| Formula | Symmetry | System | Theory | Remark | Result |
|---|---|---|---|---|---|
| amorphous Ta2O5 | - | reaction Ta-O + HCl → Ta-Cl + H-O of one molecule with one Ta-O bond, at one 2.01 Å bond picked for a low transition state, with the attacked Ta bonded to 5 O, and the leaving O to 3 Ta at angles of 100° and 141° to the bond | transition-state theory on r2SCAN+rVV10 | not checked against measurements; a learned potential made the glass; may be several orders of magnitude too high; the search is unsure in glasses with a metal; the attacked bond doesn't fully break; no tunnelling or back reaction | log10 of the first-order rate constant in s⁻¹ at 25 °C for a molecule adjacent to the bond 8.6; log10 of the reaction rate per bond in s⁻¹ at 25 °C, in equilibrium with the gas at 1 bar 0.0 |
| ferroelectric Pca2_1 Hf0.5Zr0.5O2(001) film sandwiched between O-terminated RuO2(100) electrodes under short-circuit conditions | - | 8 cation planes thick, ordered alloy, rutile RuO2 strained to fit the film, abrupt single-domain model, polarization counted from cubic fluorite, with 1/2 O removed and 1/2 N added for each outermost cation at its top interface, polarized away from the top interface | r2SCAN+rVV10 | not checked against measurements; an electrode reconstructed; sensitive to spin | dielectric displacement at the film centre 41.4 μC/cm² |
| 4H-silicon carbide | - | defect pair of magnesium on the silicon site and interstitial carbon, 4H polytype, charge +1, spin 1/2, on the quasi-cubic site of Si, about Cs symmetry, nucleus: C with 1 C at 1.52 Å and 3 Si at 1.91 to 1.95 Å, 1.52 Å from the atom with the most spin | r2SCAN on HSE06 geometries | in a test radical the isotropic part was over 25% off the all-electron value | ¹³C Fermi contact term a 3.86 MHz; b(¹³C) (where A∥ = a + 2b) 6.95 MHz |
| regular O atom (as a self-trapping site) near the interface of SiO2 on the polar faces of 4H-SiC (model 3) | - | 1.1 Å into the amorphous SiO2 from interface 1, the Si face, (0001), of 4H-SiC against SiO2, at a site bonded to 2 Si, Fermi level at the VBM of 4H-SiC | HISS | one site in one model; not checked against measurements | formation energy of the 0 charge state from the as-built neutral site 0.00 eV |
| La-doped polar orthorhombic (Pca2_1) Hf0.5Zr0.5O2 with La on 6.25% of cation sites, compensating vacancies on 1.56% and uncompensated vacancies on 1.56% of the O sites | - | fully relaxed, one Hf15Zr15La2O62 SQS, uniform switching through the tetragonal P4_2/nmc structure | r2SCAN+rVV10 | an electronic state is unsure | volume per cation site at the transition state 34.16 Å³; calculated energy band gap (at the transition state) 0.7 eV |
| amorphous HfO2 on amorphous InGaZn4O7 | - | O atom (bonded to 1 In at 2.08 Å and 2 Hf at 2.08 to 2.21 Å; 1.0 Å into the amorphous HfO2 from the interface) in a stack | r2SCAN ΔSCF on HSE06 geometries | atoms' shifts narrowly missed their lab check; one small model of the interface | O 1s binding energy shift relative to the average inside the amorphous HfO2 -0.27 eV |
| added Ag atom in a-Si4O5N2 | - | charge state +2, E_F at midgap, averaged over the lowest-energy site of each cell | PBEsol on r2SCAN geometries | not checked against measurements; a learned potential made the glass; charge or spin leaves the guest in some cells | heat of solution relative to bulk Ag 4.79 eV; solution energy referenced to the isolated Ag atom 1.71 eV |
| cassiterite (stannic oxide) | - | sulfur on the oxygen site, ground-state configuration in each charge state | DFT-r2SCAN | not checked against measurements | relaxation volume of the defect with charge 0 13.1 Å³; rate of change of formation energy with (001) in-plane biaxial tensile strain at charge 0 -204 meV/%; strain sensitivity of the defect formation energy under [100] uniaxial tensile stress, signed minimum over orientations (q = 0) -66 meV/%; dE_f/dε for uniaxial stress ∥ [100] (ε > 0 in tension, q = 0, max. over orientations) -16 meV/% |
| interstitial oxygen near the SiO2/Si(111) heterointerface | - | E_F at the VBM of Si, vs. O2 molecules, 0.7 Å into the Si from interface 1, bonded to 2 Si (charge 0) and 2 Si (charge -2) | DFT-r2SCAN | one site in one model; its rebonding leaves an atom further out short of a bond; not checked against measurements | defect formation energy in charge state -1 -0.43 eV; defect formation energy in charge state -2 0.69 eV |
| Hf in place of one N atom 0.8 Å below the N-terminated ε-TaN(10-11) surface | - | Hf relaxes off the site | rev-vdW-DF2 | this method missed its lab check on pure metals | substitutional formation energy of Hf on the N site relative to bulk Hf and NH3(g) − 3/2 H2 2.18 eV |
| NbAl3 (niobium trialuminide) | No. 139 | nitrogen in an interstitial position, most favorable position, N surrounded by 5 Al and 1 Nb atoms, with respect to N in gaseous N2 | PBEsol on rescaled r2SCAN geometries | not checked against measurements | dissolution energy neglecting zero-point vibrations 0.49 eV; ΔE_sol (with r2SCAN ZPE correction) 0.51 eV |
| one C atom on free-standing graphene with a trivacancy | - | - | HSE06-D3(BJ) on r2SCAN+rVV10 geometries | barely checked against measurements | adsorption energy E_ads at the most favourable site (referenced to the free atom, positive means bound) 11.26 eV; ΔE vs a pristine-sheet adatom (deepest site) -10.29 eV |